breakup of surface-bound HCOOH into adsorbed HCO and OH fragments on the (111) face of rhodium already carrying 9.9 CO per square nanometer, supercell area of 1.01 nm² by r2SCAN+rVV10//rev-vdW-DF2 (remark: the same calculation in rev-vdW-DF2 missed its lab check on clean surfaces' barriers; the barrier may be too high, as the path starts above the reactants' lowest state; the slab's lower magnetic state isn't used; the clean surface's value is doubtful) -> energy of the transition state less that on the clean surface, both relative to the gas 0.72 eV
the reaction Ru(PF3)* → Ru* + PF3* on Ru(0001) precovered with 5.9 P per nm², 1.02 nm² cell by optB88-vdW//rev-vdW-DF2 (remark: the same calculation in rev-vdW-DF2 missed its lab check on clean surfaces' barriers; the surface itself rearranges; the barrier may be too low, as DFT didn't follow the whole path; the clean surface's value is doubtful) -> energy of the transition state less that on the clean surface, both relative to the gas 0.13 eV
reaction H2* → 2 H* on Si-terminated tetragonal MoSi2(112) precovered with 12.1 Si per nm², supercell area of 1.24 nm² by rev-vdW-DF2 (remark: this method missed its lab check on clean surfaces' barriers; the surface itself rearranges; the layer rearranges into a lower form than its reference; it binds differently on the clean surface) -> energy of the transition state less that on the clean surface, both relative to the gas 0.00 eV
reaction H2* → 2 H* on Mo(110) precovered with 2.3 PhEt per nm², 1.75 nm² cell, PhEt: ethylbenzene by RPBE//rev-vdW-DF2 (remark: the clean surface's cell may differ in width) -> energy of the transition state less that on the clean surface, both relative to the gas -0.05 eV
the reaction Ir(EtCp)(cod)* → Ir(cyclo[C(CHCH3)CHCHCHCH])(cod)* + H* on Ir(111) precovered with 5.6 NH per nm², 1.61 nm² cell, cod: 1,5-cyclooctadiene by rev-vdW-DF2 (remark: this method missed its lab check on clean surfaces' barriers; the layer has a lower arrangement that the search missed; the layer rearranges into a lower form than its reference; the search may have missed a lower arrangement of the layer; it binds differently on the clean surface) -> energy of the transition state less that on the clean surface, both relative to the gas 1.19 eV
decomposition of C2H4* to CH2CH* + H* over Al/Ni-terminated NiAl(110) in the presence of coadsorbed Al(CH3) (6.4 nm⁻²), supercell area of 0.94 nm² by r2SCAN+rVV10//rev-vdW-DF2 (remark: the same calculation in rev-vdW-DF2 missed its lab check on clean surfaces' barriers; the layer rearranges into a higher form than its reference, and a lower one may exist; only an estimate, as no saddle converged; it binds differently on the clean surface) -> energy of the transition state less that on the clean surface, both relative to the gas 1.02 eV